First-principles data

When interstitial H (charge 0; with a neutral H atom or a hole on O) in low-density amorphous structure of InGaZnO₄ at 5.24 grams per cubic centimetre is calculated with HSE06 on r²SCAN geometries (remark: not checked against measurements; a learned potential made the glass; such forms are almost never the stable ones; some sites ionize in HSE06), the standard deviation of the full EPR spectrum due to In, Ga and H hyperfine coupling, averaged over 7 sites is 22.0 mT, the σ of the entire EPR pattern (In, Ga and H hfs), min of 7 sites is 16.8 mT, the maximum standard deviation of the full EPR spectrum due to In, Ga and H hyperfine coupling among 7 sites is 33.5 mT and the 1σ spread among 7 sites in the standard deviation of the whole electron spin resonance pattern due to indium, gallium and hydrogen hyperfine splittings is 5.3 mT.
When interstitial H (charge 0; as H on metal; nearest metals Ga at 2.0 Å, Ga at 2.1 Å, Ga at 2.3 Å, Ga at 2.5 Å and Ga at 3.0 Å) in amorphous Ga-Zn-O with Ga:Zn = 5:1 is calculated with LAK on r²SCAN geometries (remark: not checked against measurements; a learned potential made the glass; this form is never the stable one in HSE06), the In, Ga and H hyperfine-induced ESR width (SD of the full spectrum about its centre) is 21.3 mT, the residual In, Ga and H hyperfine-induced ESR width without the dominant nucleus (SD of the full spectrum about its centre) is 7.1 mT and the spin-density participation ratio normalised to a cell of about 170 atoms is 0.024.
We ran LAK on r²SCAN geometries on interstitial H (charge 0; as H on metal; nearest metals Zn at 1.7 Å, Zn at 1.8 Å, Zn at 3.0 Å, Zn at 3.2 Å and Zn at 3.3 Å) in amorphous Ga-Zn-O with Ga:Zn = 1:5 (remark: not checked against measurements; a learned potential made the glass; this form is never the stable one in HSE06) and found that its In, Ga and H hyperfine-induced ESR width (SD of the full spectrum about its centre) is 10.1 mT, its residual In, Ga and H hyperfine-induced ESR width without the dominant nucleus (SD of the full spectrum about its centre) is 0.4 mT and its spin-density participation ratio normalised to a cell of about 150 atoms is 0.064.
When an O vacancy (charge +1; the missing O was bonded to 2 Ga and 1 Zn; nearest metals Ga at 1.7 Å, Ga at 1.7 Å, Zn at 2.2 Å, Zn at 2.7 Å and Zn at 3.6 Å) in amorphous Ga-Zn-O with Ga:Zn = 1:2 is calculated with r2SCAN (remark: not checked against measurements; a learned potential made the glass; this form is never the stable one in HSE06), the In, Ga and H hyperfine-induced ESR width (SD of the full spectrum about its centre) is 35.6 mT, the residual In, Ga and H hyperfine-induced ESR width without the dominant nucleus (SD of the full spectrum about its centre) is 14.0 mT and the spin-density participation ratio normalised to a cell of about 160 atoms is 0.070.